4H-SiC (P63mc), F on C's site, 4H polytype, hexagonal (h) C site, charge +1, F relaxed off the site, no free-carrier scattering, averaged over directions by HSE06 (partly with r²SCAN force constants) + T-matrix and Boltzmann transport (remark: the same calculation in r2SCAN missed its lab check on dopants that give free carriers; the defect's scattering is probably a little low; from a small supercell, whose images affect the defect strongly) => lattice contribution to the thermal conductivity at 300 K with 1 × 10¹⁷ defects per cm³ 468 W/(m K), phonon heat conductivity for 1 × 10¹⁸ defects per cubic centimetre at 300 K 443 W/(m K), lattice thermal conductivity κ_l (300 K, 1e19 defects/cm³) 334 W/(m K), κ_L at 300 K with 1 × 10²⁰ defects/cm³ 168 W/(m K)